First-principles data

According to r2SCAN, Sc2CrIr5B2 in P4/mbm has a Sc phonon band center of 232 cm⁻¹, a Cr phonon band center of 243 cm⁻¹, an Ir phonon band center of 136 cm⁻¹ and a B phonon band center of 509 cm⁻¹.

According to r2SCAN+rVV10, TlBiPo2 in R-3m has a Tl phonon band center of 44 cm⁻¹, a Bi phonon band center of 61 cm⁻¹ and a Po phonon band center of 65 cm⁻¹.